DFT results

Q: What does r2SCAN+rVV10 give for a C atom (in C4H8O; bonded to H, O and C, and to N of the surface) of reacted butanal (turned into C4H10NO (with NH2 from the slab, on Si)) on β-Si3N4(0001) surface with 6.0 NH2 and 6.0 NH groups per nm² (adsorbed at an areal density of 0.67/nm²) (remark: other products may be lower)?
A: The r(C-H) is 1.10 Å, the r(C-O) is 1.40 Å, the bond distance R(C–C) is 1.53 Å, the adsorbate–surface C–N bond length is 1.46 Å and the height h above the top non-H atom of the adsorbate-free slab is 1.2 Å.

As measured, Ru (hcp, P63/mmc) has a work function of 4.8 eV (polycrystal).
Task: estimate the r2SCAN+rVV10 on rescaled PBEsol geometries result for the (11-26) surface plane of Ru in P6_3/mmc (vicinal to (0001), no surface reconstruction) (remark: not checked against measurements; run without spin, though a magnetic state lies lower).
Answer: electron work function 4.47 eV

Task: estimate the HSE06 on r2SCAN geometries result for an In atom (with a share of the trapped electrons; neighbours O at 2.32, 2.38 and 2.38 Å; nearest metal In at 3.21 Å; 2.25 Å from the defect) at an O vacancy holding one H (charge -1; as H on metal; the missing O was bonded to 2 In and 1 Ga; nearest metals Ga at 1.8 Å, In at 2.2 Å, In at 2.2 Å, Ga at 3.4 Å and In at 3.5 Å) in amorphous In-Ga-Zn oxide (In:Ga:Zn = 2:3:1) (remark: such values missed their lab check, which had only other elements; a learned potential made the glass; it may ionize in a larger cell; metals trap two of the electrons, and in HSE06 such forms are almost never as stable as charge +1; includes a lasting rearrangement of the glass).
Answer: indium-115 quadrupolar coupling C_Q -226 MHz and electric-field-gradient (EFG) asymmetry η 0.29

Task: estimate the r²SCAN result for wurtzite AlN co-doped with Mg (16.7% of cation sites) and Ta (8.33% of cation sites) ((0001) growth plane, +1% biaxial strain, one quasi-random Al36Mg8Ta4N48 simulation cell, free of domain walls) (remark: not checked against measurements).
Answer: piezoelectric stress constant e33 2.01 C m⁻², piezoelectric stress constant e31 -0.49 C m⁻², piezoelectric stress constant e15 -0.19 C m⁻² and effective e31 of a clamped film -1.34 C m⁻²

Q: What does PBEsol (partly with r2SCAN force constants) + T-matrix and Boltzmann transport give for C replacing Sb in cubic AlSb (charge state -1, free-carrier scattering neglected, defect concentration 1 × 10²⁰ cm⁻³) (remark: the same calculation in r2SCAN missed its lab check on dopants that give free carriers; the defect's scattering is probably a little low)?
A: The suppression of the phonon thermal conductivity at 300 K is 49 % and the increase in inverse thermal conductivity at 300 K is 24 m K/kW.

Task: estimate the PBEsol ΔSCF on HSE06 geometries result for an O atom (bonded to 1 C at 1.48 Å and 1 Si at 1.69 Å with an angle of 120°; 5.1 Å from the defect's centre; 0.6 Å into the amorphous SiO2 from the interface at the C face (000-1) of 4H-SiC) at an O vacancy (charge 0; 1.7 Å into the amorphous SiO2 from the interface at the C face (000-1) of 4H-SiC) in a stack of SiO2 on the polar faces of 4H-SiC (remark: atoms' shifts narrowly missed their lab check; one small model of the interface).
Answer: O 1s BE shift vs. the same atom without the defect -0.01 eV, initial-state component of the O 1s CLS vs. the same atom in the defect-free cell -0.01 eV and final-state (screening) contribution to the O 1s binding energy shift relative to the same atom in the defect-free structure 0.00 eV

Q: What does transition-state theory on optB88-vdW//r2SCAN+rVV10 give for the reaction OH* + Si(nBu)(OH)3 → C4H11O3Si* + H2O (Si(nBu)(OH)3 = butyltrihydroxysilane) on amorphous SiO2 surface with an OH density of 4.1 nm⁻² (cell footprint 1.45 nm², gas pressure set to 10 Pa) (remark: r2SCAN+rVV10 missed its lab check on sticking probabilities; one patch of a glass that a learned potential made; the reference surface relaxed to a lower form; the slab has a lower form; with estimated vibrations)?
A: The base-10 logarithm of the reverse rate coefficient in s⁻¹ at 250 °C is 5.2 and the base-10 logarithm of the reactive sticking coefficient, 250 °C is -5.7.

Q: What does PBEsol on r2SCAN geometries give for Hf on Ta's site at the stacking fault on (0001) in TaSi2 in P6222 (with a shift of 1/6[2-1-10]) (remark: not checked against measurements)?
A: The E_seg at the site nearest the fault plane, negative for binding is 0.023 eV.

Q: What does PBEsol give for tetragonal (P42/nmc) HfO2 with Gd on 6.25% of the cation sites, Ce on 3.12% of the cation sites and compensating vacancies on 1.56% of the O sites (stress-free, one quasi-random Hf29Gd2CeO63 cell) (remark: the same calculation in r2SCAN+rVV10 missed its lab check)?
A: The energy relative to the polar orthorhombic Pca2_1 phase is 27.6 meV per formula unit.

Task: estimate the r2SCAN ΔSCF on r2SCAN+rVV10 geometries result for a Cl atom (bonded to Zr, and to Al of the surface; Cl-Zr 2.58 Å, Cl-surface Al 2.29 Å) of intact adsorbed ZrCl4 on bare α-Al2O3(0001) (coverage 0.73 per nm²) (remark: its lab check passed, but had no case like this).
Answer: Cl 2p3/2 core ionization energy (relative to the vacuum level of the surface with no adsorbate, calibrated using one experimental peak) 205.09 eV

Q: What does rev-vdW-DF2 give for CF3CO* on Rh(211)?
A: The shortest O–Rh bond length between adsorbate and surface is 2.04 Å, the shortest C–Rh bond length between adsorbate and surface is 2.05 Å, the oxygen–carbon bond length in the adsorbate is 1.31 Å, the C-C bond length of the adsorbed species is 1.54 Å and the d_max(C-F) within the adsorbate is 1.36 Å.

Task: estimate the r2SCAN ΔSCF on r2SCAN+rVV10 geometries result for a C atom (in C6H6N; bonded to N and 2 C) of the adsorbed product of the step OH* + aniline → NHPh* + H2O on hydroxylated monoclinic ZrO2(-111) surface (4.5 bridging OH/nm²) (adsorbed at an areal density of 0.75/nm²) (remark: not checked against measurements; the product may have lower forms).
Answer: ΔE_B(C 1s) relative to C bound to N and 2 C in aniline(g) -1.35 eV, initial-state part of the C 1s shift (relative to C bonded to N and 2 C in gaseous aniline) 0.05 eV and final-state (screening) part of the C 1s shift (relative to C bonded to N and 2 C in gaseous aniline) -1.40 eV